formula  space group  method  result
BaAu2Zn2  I4/mmm  r2SCAN meta-GGA  principal component of the electric field gradient at the gold site -9.98 ×10²¹ V/m²; asymmetry parameter η of the Au EFG tensor 0.00
CaAuZn<sub>2</sub>Ga intermetallic  Imm2  r2SCAN meta-GGA  principal component of the electric field gradient at the gold site -10.5 ×10²¹ V/m²; asymmetry parameter η of the Au EFG tensor 0.71
Zr<sub>6</sub>PtSn<sub>2</sub> intermetallic  P-62m  r2SCAN meta-GGA  principal component of the electric field gradient at the platinum site 43.5 ×10²¹ V/m²; asymmetry parameter η of the Pt EFG tensor 0.00
AcOsSi2  P21/m  r2SCAN meta-GGA  principal component of the electric field gradient at the osmium site -11.1 ×10²¹ V/m²; asymmetry parameter η of the Os EFG tensor 0.34; modulus of the osmium nuclear quadrupole coupling e²Qq/h 232 MHz; highest-frequency Os NQR line 118 MHz